Computed values

| crystal | system | functional | remark | result |
|---|---|---|---|---|
| hydroxylated m-ZrO2(-111) with 4.5 × 10¹⁴ bridging OH/cm² | reaction O-H* + HfCl4 → O-HfCl3* + HCl at a full inhibitor layer of acetic acid (bound by AcOH + OH* → C2H3O2* + H2O; 4.5 per nm²), less one molecule per cell,, 1.33 nm² cell | r2SCAN+rVV10 | - | Bader partial charge on the reacting H atom in the transition-state structure 0.38 e; Bader partial charge on the reacting Hf atom in the transition-state structure 2.54 e; Bader partial charge on the reacting Cl atom in the transition-state structure -0.36 e |
| bare cobalt(0001) | reaction C4H10O3P* + H2O → BuPO3H2 + OH* at a full inhibitor layer of butylphosphonic acid (bound by BuPO3H2 → PC4H10O3* + ½ H2; 5.4 per nm²), 1.47 nm² cell | r2SCAN+rVV10 | a structure isn't fully relaxed | Bader partial charge on the reacting H atom in the transition-state structure 0.65 e |
| bare tungsten(110) | reaction [C6H5N]H* + Mo(NtBu)2(NMe2)2 → [C6H5N]Mo(NtBu)2(NMe2)* + HNMe2 (Mo(NtBu)2(NMe2)2 = bis(tert-butylimido)bis(dimethylamido)molybdenum) at a full inhibitor layer of aniline (bound by aniline → C6H6N* + ½ H2; 2.7 per nm²), less one molecule per cell,, 1.48 nm² cell | r2SCAN+rVV10 | - | Bader partial charge on the reacting H atom in the transition-state structure 0.49 e; Bader partial charge on the reacting Mo atom in the transition-state structure 2.18 e |
| wz-CoO(0001) with 5.7 bridging OH nm⁻², as a model of the native oxide on cobalt | reaction O-H* + Ru(EtCp)2 → O-Ru(EtCp)* + EtCpH (Ru(EtCp)2 = bis(ethylcyclopentadienyl)ruthenium) at a full inhibitor layer of 3-hexyne (bound by hexyne + H* → C6H11*; 2.8 per nm²), less one molecule per cell,, 1.40 nm² cell | r2SCAN+rVV10 | - | Bader partial charge on the reacting H atom in the transition-state structure 0.40 e; Bader partial charge on the reacting Ru atom in the transition-state structure 0.83 e; Bader partial charge on the reacting C atom in the transition-state structure -0.21 e |
| hydroxylated wurtzite ZnO(0001), with 5.6 bridging OH per nm² | reaction C3H9OSi* + H* → C3H10OSi at a full inhibitor layer of (dimethylamino)trimethylsilane (bound by SiMe3(NMe2) + H* → SiC3H9* + C2H7N; 2.8 per nm²), 1.44 nm² cell | r2SCAN+rVV10 | the polar slab has an unscreened field; the saddle may be that of another motion | Bader partial charge on the reacting H atom in the transition-state structure 0.59 e |
| amorphous HfO2 with 6.7 OH per 100 Å² of surface | reaction O-H* + Y(MeCp)3 → O-Y(MeCp)2* + MeCpH (Y(MeCp)3 = tris(methylcyclopentadienyl)yttrium) at a full inhibitor layer of (dimethylamino)trimethylsilane (bound by SiMe3(NMe2) + H* → SiC3H9* + C2H7N; 2.5 per nm²), less one molecule per cell,, 1.19 nm² cell | r2SCAN+rVV10 | one patch of a glass that a learned potential made | Bader partial charge on the reacting H atom in the transition-state structure 0.42 e; Bader partial charge on the reacting Y atom in the transition-state structure 2.00 e; Bader partial charge on the reacting C atom in the transition-state structure -0.18 e |
| ruthenium (0001) surface with an ordered (2×2) oxygen adlayer in hcp hollows at 1/4 monolayer coverage | reaction [C6H6N]H* + Ru(EtCp)2 → [C6H6N]Ru(EtCp)* + EtCpH (Ru(EtCp)2 = bis(ethylcyclopentadienyl)ruthenium) at a full inhibitor layer of aniline (bound by aniline → C6H6N* + ½ H2; 4.0 per nm²), less one molecule per cell,, 1.76 nm² cell | r2SCAN+rVV10 | - | Bader partial charge on the reacting H atom in the transition-state structure 0.31 e; Bader partial charge on the reacting N atom in the transition-state structure -1.12 e; Bader partial charge on the reacting Ru atom in the transition-state structure 0.78 e; Bader partial charge on the reacting C atom in the transition-state structure -0.17 e |
| amorphous SiO2 with 4.1 OH per nm² | reaction O-H* + Cu(hfac)2 → O-Cu(hfac)* + Hhfac (Cu(hfac)2 = bis(hexafluoroacetylacetonato)copper) at a full inhibitor layer of (dimethylamino)trimethylsilane (bound by SiMe3(NMe2) + H* → SiC3H9* + C2H7N; 2.8 per nm²), 1.45 nm² cell | r2SCAN+rVV10 | one patch of a glass that a learned potential made; the slab has a lower form | Bader partial charge on the reacting H atom in the transition-state structure 0.67 e; Bader partial charge on the reacting Cu atom in the transition-state structure 1.23 e |
| disordered RuO2 layer on Ru(0001), with 3.8 OH per nm² (a model of ruthenium's native oxide) | reaction O-H* + Ti(NMe2)4 → O-Ti(NMe2)3* + HNMe2 (Ti(NMe2)4 = tetrakis(dimethylamido)titanium), 1.57 nm² cell | r2SCAN+rVV10 | a structure isn't fully relaxed; one patch of a glass that a learned potential made | Bader partial charge on the reacting H atom in the transition-state structure 0.59 e; Bader partial charge on the reacting Ti atom in the transition-state structure 2.06 e; Bader partial charge on the reacting N atom in the transition-state structure -1.15 e |
| amorphous Al2O3 with 7.2 OH per 100 Å² of surface | reaction O-H* + MoO2(acac)2 → O-MoO2(acac)* + Hacac (MoO2(acac)2 = bis(acetylacetonato)dioxomolybdenum) at a full inhibitor layer of acetic acid (bound by AcOH + OH* → C2H3O2* + H2O; 5.4 per nm²), 1.11 nm² cell | r2SCAN+rVV10 | one patch of a glass that a learned potential made; the inhibitors move aside, over an unknown barrier; the reference layer relaxed to a lower form; the slab has a lower form | Bader partial charge on the reacting H atom in the transition-state structure 0.65 e; Bader partial charge on the reacting Mo atom in the transition-state structure 2.75 e |
| OH-terminated a-MoO3 (4.1 OH/nm²) as a model for molybdenum native oxide | reaction O-H* + MoO2Cl2 → O-MoO2Cl* + HCl at a full inhibitor layer of bis(dimethylamino)dimethylsilane (bound by SiMe2(NMe2)2 + H* → SiC4H12N* + C2H7N; 2.0 per nm²), less one molecule per cell,, 1.46 nm² cell | r2SCAN+rVV10 | one patch of a glass that a learned potential made | Bader partial charge on the reacting H atom in the transition-state structure 0.49 e; Bader partial charge on the reacting Mo atom in the transition-state structure 2.57 e; Bader partial charge on the reacting Cl atom in the transition-state structure -0.48 e |
| NH2/NH-terminated amorphous Si3N4 (4.3 NH2/nm², 4.3 NH/nm²) | reaction N-H* + HfCl4 → N-HfCl3* + HCl at a full inhibitor layer of octylphosphonic acid (bound by OctPO3H2 + NH2* → PC8H18O3* + NH3; 4.3 per nm²), less one molecule per cell,, 1.16 nm² cell | r2SCAN+rVV10 | one patch of a glass that a learned potential made; the reference layer relaxed to a lower form; the slab has a lower form | Bader partial charge on the reacting H atom in the transition-state structure 0.43 e; Bader partial charge on the reacting Hf atom in the transition-state structure 2.52 e; Bader partial charge on the reacting Cl atom in the transition-state structure -0.58 e |
| hydroxylated rutile SnO2(110) (4.7 terminal and 4.7 bridging OH per nm²) | reaction O-H* + HfCp(NMe2)3 → O-Hf(NMe2)3* + CpH (with further changes of bonds; HfCp(NMe2)3 = (cyclopentadienyl)tris(dimethylamido)hafnium), 1.29 nm² cell | r2SCAN+rVV10 | sensitive to the slab's thickness | Bader partial charge on the reacting H atom in the transition-state structure 0.38 e; Bader partial charge on the reacting Hf atom in the transition-state structure 2.44 e |